Q: What does r²SCAN give for orthorhombic Sr2Pt2Ge in Fdd2?
A: The states at the Fermi level is 0.34 per eV per atom.

Q: What does r²SCAN give for cubic Sc6Al2C in Fm-3m?
A: The formation energy is -0.50 eV per atom.